| Crystal | Symmetry | System | Method | Result | observed |
|---|---|---|---|---|---|
| ordered Ta₀.₅Nb₀.₅P | P6̄m2 | - | rSCAN | DOS within ~0.2 eV of EF 0.162 states/eV per atom; Fermi velocity averaged over the Fermi surface 3.623 10⁵ m/s | - |
| cubic diamond (carbon) | - | uniaxial strain ε = +4.5% along [001] | PBEsol | lowest optical phonon frequency at Γ (imaginary shown as negative) 1233 cm^-1; direction-averaged optical dielectric constant 5.876; static refractive index n(0) averaged over directions 2.424; optical birefringence (extraordinary minus ordinary) 0.115 | unstrained C (diamond, Fd-3m): electronic permittivity = 5.76 (square of refractive index), refractive index = 2.417 (white light); unstrained C (graphite, P63/mmc): size of the birefringence = 0.5 (single crystal) |